Crystal & Symmetry & Case & Functional & Density of states within about 0.2 eV of the Fermi level [states/eV per atom] & Energy relative to the unstrained cell [meV/atom] & Uniaxial stress, positive in tension [GPa] \\
\hline
Mg3VNi4 & R-3m & -0.8% uniaxial strain along [11-20] & DFT-r2SCAN & 0.747 & 0.392 & -1.161 \\
BaPtCdGa2 & I-4m2 & -2.25% uniaxial strain along [110] & DFT-PBEsol & 0.668 & 1.240 & -0.780 \\